Computed values

According to mBEEF, a (10-10) film of AlSiO3 (about 8 Å thick (on the ordered crystal's own axes), with Se for the outermost O) has a VBM depth below vacuum of 5.43 eV.